First-principles data

With HSE06 on r²SCAN geometries, we obtain for an O atom (bonded to 2 In, 1 Ga and 1 Zn; 2.63 Å from the defect) at an O vacancy (charge +2; the missing O was bonded to 1 In, 1 Ga and 2 Zn; nearest metals Zn at 1.7 Å, In at 2.3 Å, Ga at 2.5 Å, Zn at 3.1 Å and Zn at 3.3 Å) in amorphous oxide with a metal composition of In:Ga:Zn = 1:1:2 (remark: such values missed their lab check; a learned potential made the glass; includes a lasting rearrangement of the glass) a quadrupole coupling C_Q of ¹⁷O of 4.40 MHz.
Calculations on the reaction RuCp2(g) → Ru(s) + 5 C2H2(g) with r²SCAN+rVV10//rev-vdW-DF2 (remark: this method missed its lab check, putting depositions too far uphill) yield an electronic reaction energy of 11.19 eV, a reaction free energy with each gas at 1 bar (200 °C) of 7.36 eV, a reaction free energy with each gas at 1 bar (300 °C) of 6.65 eV and a reaction free energy with each gas at 1 bar (400 °C) of 5.94 eV.
Calculations on InGaZnO₄ (space group R3m) doped with 1.4×10²¹ cm⁻³ W on 11.1% of the Ga sites (Ga/Zn layer-ordered crystal, periodic neutral dopants on Cs sites, pristine r2SCAN cell, no SOC) with LAK on r²SCAN geometries (remark: not checked against measurements; another form is close in energy, and other methods may prefer it; one dopant per cell can't show mixed charge states) yield a number of free electrons per dopant of 1.
Calculations on the reaction Si3H8(g) + H* → SiH3* + Si2H6(g) (exchange with a surface group; the molecule's Si atom gives one of its own H atoms to the leaving group, and takes the surface's) at a surface Si atom on biaxially strained H-covered Si(001)-(2×1), ε = +3.0% (2.51 nm² surface cell) with r²SCAN+rVV10 yield a Si-Si distance at the transition state (a bond that the reaction forms) of 2.92 Å, a Si-H distance at the transition state (a bond that the reaction forms, shorter of two) of 1.54 Å, a Si-H distance at the transition state (a bond that the reaction forms, longer of two) of 2.08 Å, a Si-Si distance at the transition state (a bond that the reaction breaks) of 2.73 Å, a Si-H distance at the transition state (a bond that the reaction breaks, shorter of two) of 1.52 Å and a Si-H distance at the transition state (a bond that the reaction breaks, longer of two) of 1.90 Å.
Calculations on a Ge monovacancy in the vicinity of the Si₀.₇₅Ge₀.₂₅(001)/SiO₂ interface with Si₀.₇₅Ge₀.₂₅ epitaxially strained to Si (7.7 Å into the Si0.75Ge0.25 from interface 1, at a site bonded to 1 Ge + 3 Si, Fermi level at the VBM of Si0.75Ge0.25, against Ge) with r2SCAN (remark: one site in one model; not checked against measurements) yield a formation energy (charge +1) of 3.80 eV and a formation energy (charge 0) of 3.65 eV.
Calculations on Ru_{Ti} in B1 TiC with RPBE (remark: not checked against measurements) yield a relaxation volume of -1.4 Å³, a slope of the formation energy with tensile biaxial strain in the (001) plane of 32 meV/% and a slope of the formation energy with tensile strain under uniaxial stress along [100] of 13 meV/%.
With r²SCAN on HSE06 geometries, we obtain for a vacancy of O in rutile GeO2 (space group P42/mnm) (charge +1, spin 1/2, about C2v symmetry, nucleus: O with 3 Ge at 1.88 to 1.91 Å, 1.88 Å from the atom with the most spin, mean of 2 alike) (remark: this charge is never the stable one; in a test radical the isotropic part was over 25% off the all-electron value) an isotropic ¹⁷O hyperfine coupling a of -25.4 MHz and an axial ¹⁷O hyperfine coupling b (A∥ = a + 2b) of -3.76 MHz.
With r²SCAN-D4//ωB97X-D3(BJ), we obtain for gaseous Mo(Me-amd) (name: (N,N'-dimethylacetamidinato)molybdenum) (remark: the quartet is spin-contaminated, so the true gap may differ much) an electronic energy of the quartet relative to the sextet of 0.67 eV.